Calculated properties

compound & symmetry & theory & width of the hyperbolic range of photon energy [eV] & chroma C* & lightness L* & redness a* & yellowness b* & least plasma energy over polarisations [eV] \\
\hline
hexagonal Pd2As & - & r2SCAN & 0.00 & 7 & 80 & 0.00 & 7 & 3.84 \\
NaAcSb2Te & P4/nmm, No. 129 & r2SCAN+rVV10 & 1.44 & 25 & 74 & 0.00 & 25 & 0.93 \\
LiRuIn2 & Fm-3m, No. 225 & r2SCAN & 0.00 & 4 & 78 & 4 & 2 & 6.08 \\
Ag3Sn2Sb & P6_3/mmc, No. 194 & r2SCAN & 0.00 & 2 & 92 & -1 & 2 & 6.16 \\